Calculated properties

| crystal | space group | case | method | remark | result |
|---|---|---|---|---|---|
| Si5C2Ge3 (100) | I-4m2, #119 | film 7.2 angstroms in thickness | PBEsol | - | average distance from each atom to its closest neighbor 2.131 Å; film thickness measured between the outermost atomic centers 7.115 Å; smallest interatomic separation 1.833 Å |
| Fe2SiP | Pmc21 | (010) surface, 11.8 Å film | PBEsol | doubtful | average distance from each atom to its closest neighbor 2.194 Å; film thickness measured between the outermost atomic centers 10.85 Å; smallest interatomic separation 2.113 Å |
| L12 MgAg3 (111) | - | film 7.1 angstroms in thickness | PBEsol | - | average distance from each atom to its closest neighbor 2.871 Å; film thickness measured between the outermost atomic centers 4.942 Å; smallest interatomic separation 2.866 Å |
| WTiO4 (001) | P2/c, #13 | film 7.3 angstroms in thickness | PBE | - | average distance from each atom to its closest neighbor 1.901 Å; film thickness measured between the outermost atomic centers 6.644 Å; smallest interatomic separation 1.794 Å |
| In2AlP3 (010) | Cc, #9 | film 3.5 angstroms in thickness | r2SCAN | - | average distance from each atom to its closest neighbor 2.386 Å; film thickness measured between the outermost atomic centers 1.955 Å; smallest interatomic separation 2.291 Å |
| CuPt-ordered InGaSb2 (11-20) | - | film 4.5 angstroms in thickness | PBE | - | average distance from each atom to its closest neighbor 2.700 Å; film thickness measured between the outermost atomic centers 3.075 Å; smallest interatomic separation 2.647 Å |
| W2MoGeSi5 (010) | Cm, #8 | film 9.2 angstroms in thickness | PBE | - | average distance from each atom to its closest neighbor 2.541 Å; film thickness measured between the outermost atomic centers 7.424 Å; smallest interatomic separation 2.510 Å |
| HfCoNiSi2 (100) | I-4m2, #119 | film 5.5 angstroms in thickness | PBEsol | - | average distance from each atom to its closest neighbor 2.311 Å; film thickness measured between the outermost atomic centers 4.135 Å; smallest interatomic separation 2.166 Å |
| copper diselenide (010) | Pnnm, #58 | film 15.3 angstroms in thickness | PBEsol | - | average distance from each atom to its closest neighbor 2.408 Å; film thickness measured between the outermost atomic centers 13.71 Å; smallest interatomic separation 2.345 Å |
| monoclinic GaAlO3 (001) | - | film 16.8 angstroms in thickness | PBE | - | average distance from each atom to its closest neighbor 1.846 Å; film thickness measured between the outermost atomic centers 15.54 Å; smallest interatomic separation 1.777 Å |
| 4H-niobium(IV) selenide | - | 2D sheet, 5-layer-thick film | PBE+D3(BJ) | - | average distance from each atom to its closest neighbor 2.594 Å; vertical height h between the lowest and highest atoms 28.07 Å; avg. interlayer spacing 6.171 Å |
| BiIn2SbTe6 | Cm | sheet, 1 layer | PBE+D3(BJ) | - | average distance from each atom to its closest neighbor 2.969 Å; vertical height h between the lowest and highest atoms 7.297 Å; lattice parameter a 4.271 Å; b 7.330 Å |
| rhombohedral perovskite LaCuO3 (11-20) | - | film 11.0 angstroms in thickness | PBEsol | - | average distance from each atom to its closest neighbor 1.988 Å; smallest interatomic separation 1.847 Å |
| SnCuO2 | P4mm, #99 | 2D sheet, 3-layer-thick film | PBE+D3(BJ) | - | average distance from each atom to its closest neighbor 2.030 Å; vertical height h between the lowest and highest atoms 9.953 Å; avg. interlayer spacing 4.213 Å |
| anatase-type zirconium(IV) oxide (100) | I41/amd, #141 | film 10.1 angstroms in thickness | PBE | - | average distance from each atom to its closest neighbor 2.029 Å; film thickness measured between the outermost atomic centers 8.564 Å; smallest interatomic separation 1.954 Å |
| alpha-anhydrous cadmium sulfate (100) | Pmn21, #31 | film 13.0 angstroms in thickness | PBEsol | - | average distance from each atom to its closest neighbor 1.609 Å; film thickness measured between the outermost atomic centers 12.14 Å; smallest interatomic separation 1.472 Å |
| dhcp cobalt metal (10-10) | - | film 4.3 angstroms in thickness | PBE | - | average distance from each atom to its closest neighbor 2.404 Å; film thickness measured between the outermost atomic centers 3.208 Å; smallest interatomic separation 2.380 Å |
| PtCu5 (10-10) | P-3m1, #164 | film 9.0 angstroms in thickness | PBEsol | - | average distance from each atom to its closest neighbor 2.486 Å; film thickness measured between the outermost atomic centers 7.911 Å; smallest interatomic separation 2.444 Å |
| TiSnSe4 | P21/m, #11 | 2D sheet, 2-layer-thick film | PBE+D3(BJ) | - | average distance from each atom to its closest neighbor 2.590 Å; vertical height h between the lowest and highest atoms 9.307 Å; avg. interlayer spacing 5.990 Å |
| AgP2VSe6 | C2, #5 | 2D sheet, 2-layer-thick film | r2SCAN+D3(BJ) | - | average distance from each atom to its closest neighbor 2.286 Å; vertical height h between the lowest and highest atoms 10.22 Å; avg. interlayer spacing 6.710 Å |
| face-centered cubic elemental ruthenium (001) | - | film 9.4 angstroms in thickness | LDA | - | average distance from each atom to its closest neighbor 2.585 Å; film thickness measured between the outermost atomic centers 7.314 Å; smallest interatomic separation 2.570 Å |
| Ni2AgSn (110) | Fm-3m, #225 | film 4.3 angstroms in thickness | PBEsol | - | average distance from each atom to its closest neighbor 2.580 Å; film thickness measured between the outermost atomic centers 2.863 Å; smallest interatomic separation 2.578 Å |
| tetragonal zinc diphosphide (001) | - | film 4.6 angstroms in thickness | PBEsol | - | average distance from each atom to its closest neighbor 2.215 Å; film thickness measured between the outermost atomic centers 2.788 Å; smallest interatomic separation 2.171 Å |
| Cd2SSe (11-20) | R-3m, #166 | film 7.8 angstroms in thickness | r2SCAN | - | average distance from each atom to its closest neighbor 2.589 Å; film thickness measured between the outermost atomic centers 6.375 Å; smallest interatomic separation 2.552 Å |
| L10 FePt | P4/mmm | (101) surface, 4.4 Å film | PBEsol | - | average distance from each atom to its closest neighbor 2.555 Å; film thickness measured between the outermost atomic centers 2.422 Å; smallest interatomic separation 2.555 Å |
| GeSb2S2Te2 | R3m, #160 | 2D sheet, 1-layer | rev-vdW-DF2 | - | average distance from each atom to its closest neighbor 2.829 Å; vertical height h between the lowest and highest atoms 10.19 Å; lattice parameter a 4.063 Å |
| Bi3SbTe6 | Cm, #8 | 2D sheet, 2-layer-thick film | PBE+D3(BJ) | - | average distance from each atom to its closest neighbor 3.062 Å; vertical height h between the lowest and highest atoms 17.68 Å; avg. interlayer spacing 10.15 Å |
| MgHgZn2O4 | P3m1 | (11-20) surface, 6.7 Å film | PBE | - | average distance from each atom to its closest neighbor 1.955 Å; film thickness measured between the outermost atomic centers 5.718 Å; smallest interatomic separation 1.860 Å |
| iron diantimonide (001) | Pnnm, #58 | film 6.2 angstroms in thickness | PBEsol | doubtful | average distance from each atom to its closest neighbor 2.439 Å; film thickness measured between the outermost atomic centers 4.521 Å; smallest interatomic separation 2.418 Å |
| Zr4CAs4 (100) | I4/mmm, #139 | film 9.3 angstroms in thickness | PBEsol | - | average distance from each atom to its closest neighbor 2.451 Å; film thickness measured between the outermost atomic centers 7.866 Å; smallest interatomic separation 2.040 Å |
| Al3PAs2 (010) | Imm2, #44 | film 6.0 angstroms in thickness | PBE | - | average distance from each atom to its closest neighbor 2.415 Å; film thickness measured between the outermost atomic centers 4.452 Å; smallest interatomic separation 2.388 Å |
| diiron silicide (10-10) | P-3m1, #164 | film 6.7 angstroms in thickness | PBEsol | - | average distance from each atom to its closest neighbor 2.345 Å; film thickness measured between the outermost atomic centers 5.549 Å; smallest interatomic separation 2.319 Å |